Calculated properties

Within r2SCAN meta-GGA, ordered In0.625Ga0.375As [Pmm2, No. 25] (Pmm2 configuration, 54% heteroatomic pairs) is found to have a total energy minus that of the Pmm2 configuration in which 38% of pairs are unlike of 0.220 meV/atom.